According to r²SCAN, an O vacancy near the interface of HfO2 on GaAs(110) (5.4 Å into the amorphous HfO2 from interface 1, the upper (110) face of GaAs against HfO2, at a site bonded to 3 Hf) (remark: one site in one model; shallow levels aren't counted; a lower structure may be missing) has a stable charge state at the VBM of GaAs of 2 e and a thermodynamically stable charge state at E_F = E_CBM in GaAs of 0.00 e.
At the r²SCAN level, a V_As–2F complex near the Al2O3/As-terminated GaAs(001) interface (0.7 Å below the upper Al2O3/As-terminated GaAs(001) interface (interface 1), in the GaAs) (remark: one site in one model; shallow levels aren't counted; includes a wider rearrangement of the stack; the defect moves or rebonds away from this site) shows a stable charge state at the VBM of GaAs of 1 e and a thermodynamically stable charge state at E_F = E_CBM in GaAs of -1 e.